According to LDA on rescaled PBEsol geometries, the [1-11]-oriented step edge on the (110) face of Mo (Im-3m, cubic) (not reconstructed, height of one monolayer) (remark: not checked against measurements; not resolved from the numerical error) has a step interaction parameter A (E_int/L = A/w² for step length L and terrace width w) of 92 meV Å.